DFT results

With HSE12s, we obtain for C substituting for N in Ti5Ge3N (P63/mcm) (1 in 4) (remark: doubtful: the average over energy may be far from the value at the Fermi level itself, and can even change the other way) an average DOS within approximately ±0.4 eV of the Fermi level of 0.429 states/eV per atom.
With LDA (VWN), we obtain for Sb substituting for In in Pd3In (Pm-3m) (1 in 8) an average DOS within approximately ±0.4 eV of the Fermi level of 0.726 states/eV per atom.
Calculations on Sn substituting for Al in HfRhAl (Pnma) (1 in 8) with HSE06 hybrid DFT yield an average DOS within approximately ±0.4 eV of the Fermi level of 0.339 states/eV per atom.
Calculations on a neutral missing Ag atom (V_Ag) (next to 7 Ag, 1 Sr and 6 Zn) in SrAg7Zn5 (C2) (calculated in a cell of 26 atoms) with DFT (PBEsol) yield an average DOS within approximately ±0.4 eV of the Fermi level of 0.362 states/eV per atom.
With r2SCAN+rVV10, we obtain for Be incorporated on the Co sublattice (Be_Co) in L12 TaCo3 (Pm-3m) (on 1 of 24 sublattice sites) an average DOS within approximately ±0.4 eV of the Fermi level of 0.767 states/eV per atom.
With r2SCAN meta-GGA, we obtain for Hf incorporated on the Sc sublattice (Hf_Sc) (next to 4 Ag, 3 Ga and 1 Zn) in Sc4Ag2ZnGa (R-3m) (on 1 of 16 sublattice sites) an average DOS within approximately ±0.4 eV of the Fermi level of 0.789 states/eV per atom.
Calculations on a neutral Ge-on-B antisite in Ba2Ir2BGe2 (C2/m) (28-atom cell) with rev-vdW-DF2 yield an average DOS within approximately ±0.4 eV of the Fermi level of 0.416 states/eV per atom.
With r2SCAN meta-GGA, we obtain for Ca substituting for Mg (site 1 of 5) in Mg12PdIn3 (P4/mmm) (4.17% Ca) an average DOS within approximately ±0.4 eV of the Fermi level of 0.406 states/eV per atom.
Calculations on a neutral missing Ru atom (V_Ru) in LaRu2Ga3 (P6/mmm) (calculated in a cell of 36 atoms) with WC yield an average DOS within approximately ±0.4 eV of the Fermi level of 0.809 states/eV per atom.
With HSE12s, we obtain for AlB2-type MoB2 an average DOS within approximately ±0.4 eV of the Fermi level of 0.422 states/eV per atom.
Calculations on RhCoZnGa (F-43m) with DFT (PBEsol) yield an average DOS within approximately ±0.4 eV of the Fermi level of 0.610 states/eV per atom.
With r2SCAN meta-GGA, we obtain for a neutral missing Te atom (V_Te) (site 2 of 2) in Rh2Te (P31m) (calculated in a cell of 27 atoms) an average DOS within approximately ±0.4 eV of the Fermi level of 0.795 states/eV per atom.